First-principles data

[DFT (PBEsol)] O2Rb5RhTe in P4/mmm, fixed Rb5RhSeO2 cell: bulk modulus = 26 GPa